Simulation summary

compound, case, method, remark, "reaction energy per molecule (from the uncoated surface and the gas, negative if favourable) [eV]", "reaction energy per area (from the uncoated surface and the gas, negative if favourable) [eV/nm²]", work function of the uncoated surface [eV]
bare Re(0001), "ordered monolayer of the phosphonic acid C10H6F17O3P (R-PO(OH)2 → RPO3H* + ½ H2, R = 1H,1H,2H,2H-perfluorodecyl), 3.81 molecules per nm², 1 per cell", rev-vdW-DF2, not checked against measurements, -2.79, -10.6, 5.27